DFT-r2SCAN gives the platinum tin oxide PtSnO4 in I41md (at 600 K) a percentage ratio of third-order to harmonic forces under classical thermal sampling of 18, a four-phonon share of heat-carrying phonon scattering in per cent of 24 and a coherence contribution to lattice thermal conductivity in percent of 8.
DFT-r2SCAN gives Lu2Si2O7 in C2/m (at 600 K) a percentage ratio of third-order to harmonic forces under classical thermal sampling of 19, a four-phonon share of heat-carrying phonon scattering in per cent of 18 and a coherence contribution to lattice thermal conductivity in percent of 10.
DFT-r2SCAN gives the manganese gallium chromium sulfide Mn2GaCr3S8 in R-3m (at 300 K) a percentage ratio of third-order to harmonic forces under classical thermal sampling of 17, a four-phonon share of heat-carrying phonon scattering in per cent of 5 and a coherence contribution to lattice thermal conductivity in percent of 2.
r2SCAN+rVV10 gives FeS in Cmme (at 600 K) a percentage ratio of third-order to harmonic forces under classical thermal sampling of 28, a four-phonon share of heat-carrying phonon scattering in per cent of 31 and a coherence contribution to lattice thermal conductivity in percent of 1.